Crystal; Space group; System; Functional; Remark; Result
Mg2 Pd1 Pt1; Cmmm; Au replacing Pt, x_Au = 25%; HSE; -; D(E) averaged from about 0.4 eV below to about 0.4 eV above EF 0.215 states/eV per atom
Ni7 Pt1 Si4; I-42m; -; HSEsol; -; "D(E) averaged from about 0.4 eV below to about 0.4 eV above EF 0.293 states/eV per atom; alloy formation enthalpy from the I4/mmm parent compounds Pt2Si and Ni2Si -5.808 meV/atom"
Pd5 Sn1; Cmme; -; GGA-PBEsol; without LO-TO splitting; highest Γ-point phonon frequency 222 cm⁻¹
S1 Se4 Sr5; I4/mmm; -; HSE; -; calculated Eg 3.12 eV
HfTiTe4; P2/m; sheet, 3 layers; r²SCAN; -; D(E) averaged from about 0.2 eV below to about 0.2 eV above EF 0.274 states/eV per atom
Al2 Hf3 Nb1; P-3m1; Zr replacing Hf (11-fold site), on 1 of 18 sublattice sites; HSE; -; D(E) averaged from about 0.4 eV below to about 0.4 eV above EF 0.632 states/eV per atom
ZrTi3N; Pm-3m; neutral Zr-on-Ti antisite, 40-atom cell; r²SCAN+D3(BJ); -; D(E) averaged from about 0.4 eV below to about 0.4 eV above EF 0.898 states/eV per atom
Ta4N5; I4/m; Fe substituting for Ta, 1 in 16; MACE-MPA-0 (machine-learned potential); -; ΔE_sub 2.13 eV
Fe1 Hf2 Mn3(10-10) slab; P6_3/mmc; 4.2 Å thick layer; vdW-DF2; -; total magnetic moment per atom 1.71 μB/atom
titanium monotelluride (TiTe); I4_1md; neutral C interstitial, supercell size: 36 atoms, chemical potential limit: Ti-rich; AM05; doubtful: it includes the strain energy of another functional's geometry; ΔEf 2.03 eV
Ir3 Mn1(11-20) slab; P-6m2; 5.4 Å thick layer; GGA-PBEsol; doubtful; calculated Eg 0.00 eV
Au1 Rh1 Sb2 Ta12; Pmm2; -; GGA-PBEsol; -; cell volume per atom 17.5 Å^3/atom